{"formula": "IGZO", "sg": "P2/m", "case": "Ti-on-Ga substitution (Ti_Ga), host with row-type Ga–Zn order, defect in charge state q = +1", "xc": "r²SCAN", "Bader atomic charge at a single O site (distance to defect centre: 1.8 Å) [e]": -1.22, "O Bader charge averaged over 3 atoms located 1.9 Å from the center of the defect [e]": -1.26, "Bader atomic charge at a single O site (distance to defect centre: 2.2 Å) [e]": -1.31, "Bader atomic charge at a single Ga site (distance to defect centre: 3.2 Å) [e]": 1.91, "Zn Bader charge averaged over 6 atoms located 3.3 Å from the center of the defect [e]": 1.33, "Ga Bader charge averaged over 2 atoms located 3.3 Å from the center of the defect [e]": 1.93}
{"formula": "Co on Mo's site in free-standing monolayer 2H-MoTe2", "xc": "r²SCAN+rVV10 + spin-orbit coupling", "remark": "such values missed their lab check", "(2+/1+) CTL above the VBM [eV]": -0.62, "(2+/1+) CTL below the CBM [eV]": 1.65, "vacuum-referenced (+2/+1) charge transition level [eV]": -5.56, "(1+/0) CTL above the VBM [eV]": 0.10, "(1+/0) CTL below the CBM [eV]": 0.94, "vacuum-referenced (+1/0) charge transition level [eV]": -4.85}
{"formula": "CHCHCHCCHO* + O* → CHCHCHCCO* + OH* on Cu(111)", "xc": "optB88-vdW//rev-vdW-DF2", "remark": "not checked against measurements", "energy of reaction with all species adsorbed separately [eV]": -0.03}
{"formula": "(11-20)-cut slab of B4 (wurtzite, P63mc) AlN with 10 cationic layers and vacuum on both sides", "case": "clean slab with optimized in-plane lattice vectors, areas as cleaved", "xc": "r²SCAN+rVV10", "remark": "not checked against measurements", "lower principal in-plane strain from the bulk's lattice (positive if tensile) [%]": 0.28, "higher principal in-plane strain from the bulk's lattice (positive if tensile) [%]": 0.28, "energy gained by relaxing the in-plane lattice [meV per cation]": 0.4}
{"formula": "Ti–Fe pair (neutral atoms, isolated)", "case": "lowest electronic state found, relative to the separated-atom limit", "xc": "scalar-relativistic CCSD(T)", "remark": "not checked against measurements", "interaction energy at a separation of 0.25 Å [eV]": 6536.0, "interaction energy at a separation of 0.3 Å [eV]": 4181.1, "interaction energy at a separation of 0.35 Å [eV]": 2804.0, "interaction energy at a separation of 0.4 Å [eV]": 1969.9, "interaction energy at a separation of 0.45 Å [eV]": 1437.5, "interaction energy at a separation of 0.5 Å [eV]": 1048.8}
{"formula": "gas-phase dissociative ionization e⁻ + AuMe(N2) → Au(N2)⁺ (rearranged) + CH3 + 2 e⁻", "xc": "PBE0-D3(BJ)//ωB97X-D3(BJ)", "remark": "not checked against measurements", "thermochemical threshold at 0 K [eV]": 11.32}
{"formula": "substitutional S at the Cu site 1.0 Å below the Al-terminated θ-CuAl2(001) surface", "case": "S does not stay on-site when relaxed", "xc": "rev-vdW-DF2", "height h of S above the top atoms of the bare surface [angstrom]": 1.04, "off-centre displacement of the sulfur atom [angstrom]": 2.01, "d_min(S–Al) [angstrom]": 2.50, "Bader net atomic charge Q(S) [e]": -1.58, "maximum atomic displacement d_max in the host [angstrom]": 0.09}
{"formula": "SiI2N(C(CH3)(NCH(CH3)2))(CH(CH3)2) adsorbed on Ni/Si-terminated NiSi(111)", "xc": "r²SCAN+rVV10//rev-vdW-DF2", "remark": "the same calculation in rev-vdW-DF2 missed its lab check", "ΔE_form against gas-phase CH4, NH3, SiH4, HI and H2 [eV]": 3.11}
{"formula": "silylated α-cristobalite SiO2(101) (OSiMe3 coverage 2.4 nm⁻², OH coverage 2.4 nm⁻²)", "case": "band of the O-H stretch of OH bonded to Si (3 modes per cell), computational cell 1.6 nm² in area", "xc": "r²SCAN+rVV10", "remark": "such values missed their lab check in r2SCAN+rVV10; one of several forms of this termination", "intensity-weighted centroid of the harmonic frequencies [cm^-1]": 3790, "Morse-corrected vibrational frequency [cm^-1]": 3603, "ν̃_harm with H replaced by ²H [cm^-1]": 2761}
{"formula": "aqueous conversion of [Ti(OH)4(H2O)2] and C4H6O4 into [Ti(C4H5O4)(OH)3(H2O)] with elimination of 2 H2O", "case": "ligand, in any protonation state: succinate", "xc": "ωB97M-V/C-PCM//B3LYP-D4 with no outer waters", "remark": "not checked against measurements, and ωB97M-V/SMD's mean absolute error on binding constants is 8.1 log units", "log_10 K (25 °C)": 6.0}
{"formula": "fcc-Cu(111)/bcc-Mo(110) (2 ML)/fcc-Cu(111) junction", "case": "written from the bottom layer up, lattice-matched with 10:8:10 surface cells, strains up to 1.1%, close-packed rows misoriented by 6° at the lower interface and 6° at the upper, upper lead a twin of the lower", "xc": "r²SCAN + Landauer transport", "remark": "this method missed its lab check on sharp joins of pure metals; an idealized interface", "RA [fΩ m²]": 0.507, "mean electron reflectivity [%]": 36.0, "G/A (Landauer) [×10¹⁵ S/m²]": 0.7103}
{"formula": "decomposition of surface-bound PF2O to surface-bound PFO and fluorine adatom on Rh(111)", "xc": "RPBE//rev-vdW-DF2", "forward barrier Ea,fwd, referenced to the adsorbed reactant [eV]": 1.27}
{"formula": "amorphous oxide with a metal composition of In:Ga:Zn = 1:3:2", "case": "In atom (bonded to 5 O; 2.65 Å from the defect) at an O vacancy holding two H (charge +2; as one H on metal and a hydroxyl; the missing O was bonded to 2 In, 1 Ga and 1 Zn; nearest metals Ga at 1.7 Å, In at 2.2 Å, Zn at 2.6 Å, In at 2.7 Å and Ga at 3.7 Å)", "xc": "r²SCAN", "remark": "not checked against measurements; a learned potential made the glass; without the cell's charged background, about 0.2 eV higher per unit of positive charge; with the core hole its sign may differ", "initial-state chemical shift of the In 1s binding energy from its mean in the defect-free film [eV]": 1.05, "change in the atom's initial-state In 1s binding energy on introducing the defect [eV]": 0.86}
{"formula": "amorphous In-Zn oxide (In:Zn = 5:1)", "case": "O atom (bonded to 3 In; 3.01 Å from the defect) at an O vacancy holding one H (charge -1; as H on metal; the missing O was bonded to 3 In; nearest metals In at 1.9 Å, In at 2.0 Å, In at 2.4 Å, In at 2.7 Å and Zn at 4.0 Å)", "xc": "r²SCAN", "remark": "such values missed their lab check; a learned potential made the glass; the structure isn't a minimum in HSE06; it may ionize in a larger cell; metals trap two of the electrons, and in HSE06 such forms are almost never as stable as charge +1", "C_Q(¹⁷O) [MHz]": 4.29, "EFG asymmetry parameter η": 0.22}
{"formula": "C–Sc pair (neutral atoms, isolated)", "case": "lowest state identified, atoms colliding head-on, vs. initial relative kinetic energy", "xc": "scalar-relativistic Hartree-Fock", "remark": "not checked against measurements", "minimum approach distance at an energy of 3000 eV [angstrom]": 0.1958}
{"formula": "N_O defect in a-In-Ga-Zn-O with a cation ratio of In:Ga:Zn = 4:2:3", "case": "oxygen position formerly bound to gallium (1.83 Å), zinc (2.03 Å) and indium (2.18 Å)", "xc": "HSE", "remark": "a learned potential made the glass; not checked against measurements, and a related check on crystals missed; a single hole may be bound too weakly; one site in one model", "(1+/0) CTL below the CBM [eV]": 0.66, "(0/1-) CTL below the CBM [eV]": 0.36, "(1+/0) CTL above the VBM [eV]": 1.48, "(0/1-) CTL above the VBM [eV]": 1.78}
{"formula": "interstitial O in amorphous In-Ga oxide (In:Ga = 1:1)", "case": "at a site where it rests at charge 0 as a peroxide ion, with O bonded to Ga at 1.97 Å, In at 2.23 Å, In at 2.53 Å, and O bonded to Ga at 1.85 Å, In at 2.34 Å, Fermi level at the conduction band minimum, against ½O2", "xc": "HSE", "remark": "a learned potential made the glass; not checked against measurements, and a related check on crystals missed; a single hole may be bound too weakly; one site in one model", "formation energy in charge state -1 [eV]": 0.65}
{"formula": "amorphous In-Ga-Zn oxide (In:Ga:Zn = 3:1:1)", "case": "O atom (bonded to 3 In and 1 Ga; 3.41 Å from the defect) at an O vacancy holding two H (charge +2; as one H on metal and a hydroxyl; the missing O was bonded to 2 In and 2 Zn; nearest metals In at 2.0 Å, Zn at 2.2 Å, In at 2.4 Å, Zn at 2.7 Å and Zn at 3.1 Å)", "xc": "HSE06 on r²SCAN geometries", "remark": "such values missed their lab check; a learned potential made the glass", "C_Q(¹⁷O) [MHz]": -1.76}
{"formula": "Y/Sb co-substituted rutile TiO2 (1 Y and 1 Sb per 8 f.u., each replacing one Ti)", "case": "lowest arrangement found, stress-free, space group C2/m, the ideal rutile cell's axes a ≤ b, single domain at 0 K and fixed strain", "xc": "GGA-PBEsol", "remark": "the same calculation in r2SCAN+rVV10 missed its lab check; functionals disagree on whether it's polar; undoped rutile TiO2 comes out much too soft", "lowest principal static k-value": 23.9, "principal static dielectric constant ε2 (ε1 ≤ ε2 ≤ ε3)": 99.0, "max. principal static k-value": 186}
{"formula": "decomposition SiH3Cl* → SiH3* + Cl* over MnP-structured RhSi (011), Si termination, axes b < a < c", "xc": "rev-vdW-DF2", "remark": "not checked against measurements", "energy of reaction with all species adsorbed separately [eV]": -1.13}
{"formula": "non-crystalline SiOₓ of composition x = 1.5 (Si44O66 cell)", "case": "reaction Si-O + H2O → Si-OH + H-O of one molecule with one Si-O bond, attack on Si bonded to 3 O and 1 Si, at one 1.65 Å bond chosen for a low-energy TS, the leaving O linking 2 Si at 121°", "xc": "transition-state theory on r²SCAN+rVV10", "remark": "not checked against measurements; the glass is a bond-switching model; the highest of 2 saddles; no tunnelling or back reaction", "log10 prefactor (s⁻¹, incl. ZPE term, 900 °C)": 12.6}
{"formula": "H-covered Si(001)-2×1", "case": "reaction H* + H* → H2(g) (recombinative desorption) with one atom from each of two neighbouring top atoms that aren't dimerised (SiH-H and GeH-H), 2.36 nm² cell", "xc": "ωB97M-V//r²SCAN+rVV10", "remark": "r2SCAN+rVV10 missed its lab check on barriers; a lower path may exist", "barrier height [eV]": 2.62, "reverse barrier height with respect to the products in their adsorbed state [eV]": 2.50}
{"formula": "the bcc Mo(110) / about 15 Å of melt-quenched TaN / bcc Mo(110) junction", "case": "the lowest in energy of 3 small samples, listed from the bottom up, close-packed rows parallel", "xc": "r²SCAN", "remark": "this method missed its lab check; a learned potential made the glass; it has moments that may be an artifact", "unrelaxed work of separation at the weakest rigid cut [J/m2]": 4.82, "relaxed W_sep at the weakest rigid cut [J/m2]": 3.05, "W_sep (rigid), lower Mo to TaN [J/m2]": 5.30, "rigid work of separation between the TaN and the upper Mo [J/m2]": 5.97}
{"formula": "bare Ru(0001) slab", "case": "reaction Hf(NEtMe)4 → Hf(NEtMe)3* + NEtMe* (Hf(NEtMe)4 = tetrakis(ethylmethylamido)hafnium) at a full inhibitor layer of ethanol (bound by EtOH → C2H5O* + ½ H2; 5.7 per nm²), 1.57 nm² of surface per supercell", "xc": "r²SCAN+rVV10", "remark": "an unconfirmed saddle; the inhibitors move aside, over an unknown barrier", "net Bader charge of the reacting Ru atom at the TS [e]": 0.06, "net Bader charge of the reacting Hf atom at the TS [e]": 2.51, "net Bader charge of the reacting N atom at the TS [e]": -1.13}
{"formula": "an isolated pair of neutral Br and Xe atoms", "case": "lowest electronic state found, relative to the separate atoms", "xc": "scalar-relativistic PBE0", "remark": "not checked against measurements", "interaction energy at a separation of 0.7 Å [eV]": 945.1, "interaction energy at a separation of 0.8 Å [eV]": 576.9, "interaction energy at a separation of 0.9 Å [eV]": 364.6, "interaction energy at a separation of 1 Å [eV]": 240.7, "interaction energy at a separation of 1.1 Å [eV]": 164.2, "interaction energy at a separation of 1.2 Å [eV]": 114.0}
{"formula": "gaseous ReF3", "case": "name: rhenium trifluoride", "xc": "ωB97X-D3(BJ)", "net atomic charge of rhenium in the Hirshfeld scheme [e]": 0.51, "partial charge per F atom (Hirshfeld) [e]": -0.17, "Hirshfeld spin population ρ_spin(Re)": 1.75, "Hirshfeld atomic spin population of each F": 0.09}
{"formula": "beta-gallium oxide", "case": "As-on-Ga substitution (As_Ga), neutral defects on octahedrally coordinated Ga sites at 1×10²⁰ cm⁻³, lattice constants a > c > b", "xc": "HSE06 (partly with r²SCAN force constants) + T-matrix and Boltzmann transport", "remark": "the same calculation in r2SCAN missed its lab check", "lattice thermal conductivity along the a axis at 300 K [W/mK]": 11.1, "κph (∥ b, T = 300 K) [W/mK]": 17.5, "κph (⊥ ab, T = 300 K) [W/mK]": 14.9}
{"formula": "interstitial H in amorphous In-Ga-Zn oxide (In:Ga:Zn = 2:1:3)", "case": "28 sampled sites that can trap electrons, Fermi level at the conduction band minimum", "xc": "HISS", "remark": "a learned potential made the glass", "fraction of sites with stable charge state +1 [%]": 96, "fraction of sites with stable charge state -1 [%]": 4}
{"formula": "the first intermediate in the aqueous cleavage of the Ge-Si bond of Ge(OSiH3)3-SiH3 (a cluster model of SiGe under its native oxide) by OH⁻", "case": "3 further explicit waters, etchant at 1 mol/L, associative path; at this point: adduct", "xc": "ωB97M-V/SMD//B3LYP-D4", "Wiberg bond index of the Ge–Si bond to the leaving group": 0.90, "IAO charge on the central Ge atom [e]": 1.29, "IAO partial charge of the leaving silicon atom [e]": 0.39}
{"formula": "the third transition state in the aqueous cleavage of the Ge-N bond of Ge(OH)3-NHGe(OH)3 (a cluster model of the oxidised surface of a nitride of Ge) by water", "case": "3 further explicit waters, in pure water, associative path; at this point: Ge-N breaks", "xc": "ωB97M-V/SMD//B3LYP-D4", "Wiberg bond index of the Ge–N bond to the leaving group": 0.15, "IAO charge on the central Ge atom [e]": 1.75, "IAO partial charge of the leaving nitrogen atom [e]": -0.94}
{"formula": "MoO(NH3)* decomposition to Mo(NH3)* + O* over Mo/N-terminated β-Mo2N(001)", "xc": "optB88-vdW//rev-vdW-DF2", "remark": "this method puts whole depositions too far uphill", "energy of reaction with all species adsorbed separately [eV]": 0.86}
{"formula": "the reaction cyclo[C(CH2CH3)(SiCl2)CHCHCHCH]* → cyclo[C(CH2CH3)(SiCl)CHCHCHCH]* + Cl* on Si-terminated NiSi2(111)", "xc": "RPBE//rev-vdW-DF2", "forward barrier Ea,fwd, referenced to the adsorbed reactant [eV]": 0.88}